DFT results

Crystal  Symmetry  Theory  Formation energy [eV/atom]
orthorhombic Al5Au3Y2  #72  r2SCAN  -0.73